Q: What does r²SCAN give for the Co-Cu-Ga compound CoCuGa<sub>3</sub> in #164?
A: The mean atomic volume is 14.0 Å^3/atom.

Q: What does VASP (PBEsol) give for GaAs with Hg impurities at 10^20.1 cm⁻³, grown at 900 °C under conditions corresponding to 0.42 on a scale from anion-poor (0) to anion-rich (1) (remark: in holes, at the solubility limit)?
A: The base-10 logarithm of the doping limit per cm³ is 18.80.

Q: What does BEEF-vdW give for interstitial H in CaTbAl4 in F-43m (remark: 4f moments left out)?
A: The H binding energy (one added atom) is -0.22 eV, the volume occupied by a single inserted H atom is 3.2 Å3 and the difference in total cell magnetic moment (with minus without one interstitial H atom) is 0.00 μB.

Task: estimate the r2SCAN+rVV10 result for TlLaSe2 in R-3m.
Answer: mean atomic volume 31.8 Å^3/atom

Q: What does GGA-PBE give for the (100) surface of PtHg2 in P4/mmm (another cut)?
A: The surface formation energy is 0.51 J/m^2.

Q: What does r²SCAN give for EuGd<sub>2</sub>O<sub>4</sub>Cl in #119 (remark: the magnetic order is undecided)?
A: The largest atomic magnetic moment is 6.80 μB, the magnetization is 0.00 T and the energy gain of the FM state over the most stable alternative spin configuration is -4.5 meV per magnetic atom.

Task: estimate the r²SCAN result for Sr<sub>3</sub>BN<sub>3</sub> in #123.
Answer: magnetic moment per atom 0.00 μB per atom

Task: estimate the r²SCAN result for a (001)-oriented surface of Pt-Zn compound Pt<sub>3</sub>Zn in #10.
Answer: surface formation energy 1.41 J/m^2

Task: estimate the r2SCAN+rVV10 result for the Ca-Th-Co compound CaTh<sub>4</sub>Co<sub>4</sub> in #59.
Answer: mean atomic volume 22.3 Å^3/atom

Task: estimate the r²SCAN result for MgAlH<sub>5</sub> (magnesium aluminum hydride) in #15.
Answer: magnetic moment per atom 0.00 μB per atom

Task: estimate the r²SCAN result for interstitial H in Rh6Sn5B2 in P-62m.
Answer: H binding energy (one added atom) -0.56 eV, volume occupied by a single inserted H atom 6.2 Å3 and difference in total cell magnetic moment (with minus without one interstitial H atom) 0.00 μB

Task: estimate the r2SCAN, with faces that a learned potential relaxed and DFT didn't result for Pr<sub>4</sub>Zn<sub>2</sub>P<sub>2</sub>O<sub>5</sub> in #166.
Answer: E<sub>f</sub> (5 nm NP, from slabs relaxed by MLIP, not DFT) -2.409 eV per atom